DFT results

formula & symmetry & case & theory & result \\
\hline
tetragonal GeTiV & No. 139 & neutral Ti on the Ge site, 30-atom supercell & r2SCAN & density of electronic states g(E) within roughly 0.4 eV on either side of the Fermi level 0.647 states/eV per atom \\
orthorhombic AuCaPd$_{3}$ & No. 74 & - & r2SCAN & density of electronic states g(E) within roughly 0.4 eV on either side of the Fermi level 0.513 states/eV per atom \\
MgIr4 & I4/m & (110) surface, 8.6 Å film & HSEsol & density of electronic states g(E) within roughly 0.2 eV on either side of the Fermi level 0.513 states/eV per atom \\
Nb3MoCo8 & P3m1 & neutral Nb vacancy (next to 12 Co, 1 Mo and 3 Nb), 36-atom cell & r2SCAN & average outward displacement of the defect's nearest neighbors -0.046 Å; largest displacement of a host atom 0.197 Å \\
BaPd$_{2}$Sb$_{2}$ & - & film, in (100) orientation,, about 7 Å thick, with copper in place of the outermost palladium & r2SCAN & theoretical E$_{gap}$ 0.00 eV \\
orthorhombic CHf$_{3}$N$_{3}$V & No. 38 & neutral vanadium on the Hf site (next to 1 C and 5 N), 32-atom supercell & LDA & density of electronic states g(E) within roughly 0.4 eV on either side of the Fermi level 0.454 states/eV per atom; spin polarisation in the vicinity of the Fermi level 8.12 %; net μ$_{spin}$ per cell 3.229 μB; largest single-site spin moment (m$_{max}$) 0.862 μB \\
orthorhombic Ag$_{2}$GeO$_{3}$ (silver metagermanate) & No. 36 & (100)-oriented surface, film 4.8 angstroms in thickness & PBEsol & E$_{vac}$ − E$_{VBM}$ 5.58 eV \\
Be$_{3}$N$_{2}$ (beryllium nitride) & - & film, in (10$\bar{1}$0) orientation,, about 7 Å thick, with magnesium in place of the outermost beryllium & PBEsol & avg. NN distance r$_{NN}$ 1.695 Å; geometric thickness (center to center of the outermost atoms) 7.130 Å; separation between a replacement atom and the closest atom in the rest of the thin film 1.934 Å \\
cubic Y$_{2}$C (diyttrium carbide) & No. 227 & - & HSE06 & density of electronic states g(E) within roughly 0.4 eV on either side of the Fermi level 0.574 states/eV per atom \\
YAlGeO5 & Pbam & In substituting for Ge, 1 in 4 & AM05 & net μ$_{spin}$ per cell 0.999 μB; largest single-site spin moment (m$_{max}$) 0.125 μB \\
orthorhombic AgAsS & No. 62 & - & HSEsol & theoretical largest energy gap near the Fermi level 0.576 eV; theoretical highest occupied to lowest unoccupied eigenvalue gap 0.576 eV \\
orthorhombic AgCu$_{2}$PS$_{4}$ & No. 31 & Ca substitutional on Ag, 1 of 4 replaced & HSE06 & theoretical largest energy gap near the Fermi level 1.241 eV; theoretical highest occupied to lowest unoccupied eigenvalue gap 0.000 eV \\
(11$\bar{2}$0)-oriented rhombohedral BiInTe$_{2}$ surface & No. 160 & film 8.8 angstroms in thickness & r2SCAN & E$_{vac}$ − E$_{VBM}$ 4.64 eV \\
LiSbS & P21/m & - & HSE06 & theoretical highest occupied to lowest unoccupied eigenvalue gap 0.000 eV \\
hexagonal AlSn$_{3}$Zr$_{5}$ & No. 193 & B substitutional on Al, 1 of 4 replaced & HSE06 & density of electronic states g(E) within roughly 0.4 eV on either side of the Fermi level 0.525 states/eV per atom \\
(100)-oriented tetragonal InO$_{8}$V$_{2}$Y surface & No. 119 & film 10.5 angstroms in thickness & r2SCAN & theoretical E$_{gap}$ 3.00 eV \\